crystal & space group & theory & effective mass of conduction electrons within the a–b plane [mₑ] & me*[001] [mₑ] \\
\hline
Cs3LaSb2O6 & P-3m1, #164 & DFT (r2SCAN) & 1.3 & 18 \\